DFT results

formula & case & method & remark & result \\
\hline
hydroxylated m-HfO2(-111) (2.3 terminal OH/nm², 2.3 bridging OH/nm²) & reaction [C4H9S]* + MoO2Cl2 → Cl* + [C4H9S]MoO2Cl at a full inhibitor layer of butanethiol (bound by BuSH + OH* → C4H9S* + H2O; 3.8 per nm²), 1.31 nm² cell & HSE06-D3(BJ)//r2SCAN+rVV10 & not checked against measurements & reaction energy (from the separated reactants to the separated products) 0.46 eV \\
a-Si3N4 with 4.3 NH2/nm² and 4.3 NH/nm² & reaction [C9H21NO3Si]H* + HfCl4 → [C9H21NO3Si]HfCl3* + HCl at a full inhibitor layer of (3-aminopropyl)triethoxysilane (bound by APTES → SiC9H22NO3* + H*; 1.7 per nm²), 1.16 nm² cell & r2SCAN+rVV10 & not checked against measurements; its edge-sharing tetrahedra may be unusually reactive; one patch of a glass that a learned potential made; the reference layer relaxed to a lower form; the slab has a lower form & reaction energy (from the separated reactants to the separated products) 0.12 eV \\
clean (0001) facet of Ru & reaction [C2H3O2]* + CoCp(CO)2 → [C2H3O2]Co(C5H5)(CO)* + CO (CoCp(CO)2 = dicarbonyl(cyclopentadienyl)cobalt) at a full inhibitor layer of acetic acid (bound by AcOH → C2H3O2* + ½ H2; 7.6 per nm²), 1.57 nm² cell & rev-vdW-DF2//r2SCAN+rVV10 & not checked against measurements & reaction energy (from the separated reactants to the adsorbed products) 1.73 eV; reaction energy (from the separated reactants to the separated products) 1.83 eV \\
clean (110) facet of Mo & reaction [C6H12BO2]* + MoO2Cl2 → Cl* + [C6H12BO2]MoO2Cl* at a full inhibitor layer of pinacolborane (bound by HBpin → BC6H12O2* + ½ H2; 2.6 per nm²), 1.54 nm² cell & rev-vdW-DF2//r2SCAN+rVV10 & not checked against measurements & reaction energy (from the separated reactants to the adsorbed products) -3.53 eV \\
disordered RuO2 layer on Ru(0001), with 3.8 OH per nm² (a model of ruthenium's native oxide) & reaction O-H* + CoCp2 → O-Co(C5H5)* + CpH (CoCp2 = bis(cyclopentadienyl)cobalt), 1.57 nm² cell & rev-vdW-DF2//r2SCAN+rVV10 & not checked against measurements; its electronic state is in doubt; one patch of a glass that a learned potential made & reaction energy (from the separated reactants to the adsorbed products) -0.37 eV; reaction energy (from the separated reactants to the separated products) 0.99 eV; reaction energy (from the separated reactants to the separated products, with the surface annealed) -0.04 eV; desorption energy of the gaseous product 1.35 eV \\
amorphous WO3 with 4.1 OH per nm² (a model of tungsten's native oxide), carrying the product of O-H* + Ru(tmm)(CO)3 → O-Ru(CO)3(tmm·H)* & reaction Ru(CO)3(tmm·H)* + H2 → Ru(CO)2(tmm·H)(H2)* + CO, 1.46 nm² cell & ωB97M-V//r2SCAN+rVV10 & not checked against measurements; one patch of a glass that a learned potential made & reaction energy (from the separated reactants to the separated products) 1.43 eV \\
bare W(110) & reaction AlMe2(OiPr) → AlMe(OiPr)* + Me* (AlMe2(OiPr) = isopropoxodimethylaluminium) at a full inhibitor layer of butanethiol (bound by BuSH → C4H9S* + ½ H2; 6.1 per nm²), 1.48 nm² cell & rev-vdW-DF2//r2SCAN+rVV10 & not checked against measurements; the inhibitors move aside, over an unknown barrier & reaction energy (from the separated reactants to the adsorbed products) 2.95 eV \\
TiN(111), with a full layer of O in the places of the next N, and H on one O in three & reaction O-H* + Hf(MeCp)2Me(OMe) → O-Hf(MeCp)2(OMe)* + CH4 (Hf(MeCp)2Me(OMe) = methoxo(methyl)bis(methylcyclopentadienyl)hafnium), 1.62 nm² cell & RPBE//r2SCAN+rVV10 & not checked against measurements & reaction energy (from the separated reactants to the adsorbed products) 0.16 eV; reaction energy (from the separated reactants to the separated products) 0.07 eV; desorption energy of the gaseous product -0.09 eV \\
amorphous SiO2 with 4.1 OH per nm², carrying the product of O-H* + Mo(MeCp)(CO)2(NO) → O-Mo(CO)2(NO)* + MeCpH & reaction Mo(CO)2(NO)* + H2 → Mo(CO)(NO)(H2)* + CO, 1.45 nm² cell & rev-vdW-DF2//r2SCAN+rVV10 & not checked against measurements; one patch of a glass that a learned potential made; the slab has a lower form & reaction energy (from the separated reactants to the adsorbed products) 1.19 eV; reaction energy (from the separated reactants to the separated products) 1.47 eV; desorption energy of the gaseous product 0.28 eV \\
amorphous Ta2O5 with 4.7 OH per nm² & reaction Mo(MeCp)(CO)2(NO) → Mo(MeCp)(CO)(NO)* + CO (Mo(MeCp)(CO)2(NO) = dicarbonyl(methylcyclopentadienyl)(nitrosyl)molybdenum), 1.27 nm² cell & ωB97M-V//r2SCAN+rVV10 & not checked against measurements; one patch of a glass that a learned potential made; other bonds change too; the slab has a lower form & reaction energy (from the separated reactants to the adsorbed products) -0.69 eV; reaction energy (from the separated reactants to the separated products) -0.47 eV; desorption energy of the gaseous product 0.22 eV \\
amorphous MoO3 with 4.1 OH per nm² (a model of molybdenum's native oxide) & reaction MoCl5 → MoCl4* + Cl* at a full inhibitor layer of bis(dimethylamino)dimethylsilane (bound by SiMe2(NMe2)2 + H* → SiC4H12N* + C2H7N; 2.0 per nm²), less one molecule per cell,, 1.46 nm² cell & r2SCAN+rVV10 & not checked against measurements; a surface atom is drawn up, over an unknown barrier; one patch of a glass that a learned potential made; the reference layer relaxed to a lower form & reaction energy (from the separated reactants to the adsorbed products) -1.19 eV \\
clean (111) facet of Cu & reaction MoO2(acac)2 → MoO(acac)2* + O* (MoO2(acac)2 = bis(acetylacetonato)dioxomolybdenum), 1.48 nm² cell & r2SCAN+rVV10 & not checked against measurements & reaction energy (from the separated reactants to the adsorbed products) -1.21 eV \\
wurtzite CoO(0001) with 5.7 bridging OH per nm² (a model of cobalt's native oxide) & reaction [C4H9O3P]H* + Ru(EtCp)2 → [C4H9O3P]Ru(EtCp)* + EtCpH (Ru(EtCp)2 = bis(ethylcyclopentadienyl)ruthenium) at a full inhibitor layer of butylphosphonic acid (bound by BuPO3H2 → PC4H10O3* + H*; 2.8 per nm²), 1.40 nm² cell & rev-vdW-DF2//r2SCAN+rVV10 & not checked against measurements; this method nearly closes the oxide's gap & reaction energy (from the separated reactants to the adsorbed products) 0.21 eV \\
La2O3(0001) (hexagonal, hydroxylated, 10.0 OH/nm²) & reaction MoCl5 → MoCl4* + Cl* at a full inhibitor layer of butanethiol (bound by BuSH + OH* → C4H9S* + H2O; 5.8 per nm²), less one molecule per cell,, 1.20 nm² cell & r2SCAN+rVV10 & not checked against measurements; other bonds change too; the inhibitors move aside, over an unknown barrier; the slab has a lower form; the surface has many forms, and lower ones may exist & reaction energy (from the separated reactants to the adsorbed products) -0.39 eV \\
Si(100)-(2×1), with one H on each dimer atom, carrying the product of Ru(chd)(CO)3 → Ru(chd)(CO)2* + CO & reaction RuH(chd)(CO)2* + H2 → RuH2(CO)2(chd·H)*, 1.18 nm² cell & optB88-vdW//r2SCAN+rVV10 & not checked against measurements; other bonds change too & reaction energy (from the separated reactants to the adsorbed products) 0.47 eV \\
amorphous Al2O3 surface with an OH density of 7.2 nm⁻² & reaction O-[C3H9Si]* + InCp → O-In* + [C3H9Si]C5H5 (InCp = (cyclopentadienyl)indium) at a full inhibitor layer of (dimethylamino)trimethylsilane (bound by SiMe3(NMe2) + H* → SiC3H9* + C2H7N; 2.7 per nm²), 1.11 nm² cell & r2SCAN+rVV10 & not checked against measurements; one patch of a glass that a learned potential made; the slab has a lower form & reaction energy (from the separated reactants to the adsorbed products) 1.14 eV; reaction energy (from the separated reactants to the separated products) 1.86 eV \\
amorphous TiO2 with 4.1 OH per nm², carrying the product of O-H* + MoO2(acac)2 → O-MoO2(acac)* + Hacac & reaction MoO2(acac)* + H2 → MoHO2* + Hacac, 1.46 nm² cell & optB88-vdW//r2SCAN+rVV10 & not checked against measurements; one patch of a glass that a learned potential made; the precursor's own reaction is doubtful & reaction energy (from the separated reactants to the adsorbed products) 0.72 eV; reaction energy (from the separated reactants to the separated products) 2.16 eV; desorption energy of the gaseous product 1.44 eV \\
hydroxylated (0001) face of hexagonal wurtzite ZnO with OH in bridging positions at 5.6 groups per nm² & reaction O-H* + HfCl4 → O-HfCl3* + HCl at a full inhibitor layer of (dimethylamino)trimethylsilane (bound by SiMe3(NMe2) + H* → SiC3H9* + C2H7N; 2.8 per nm²), less one molecule per cell,, 1.44 nm² cell & optB88-vdW//r2SCAN+rVV10 & not checked against measurements; the polar slab has an unscreened field & reaction energy (from the separated reactants to the separated products) -2.05 eV \\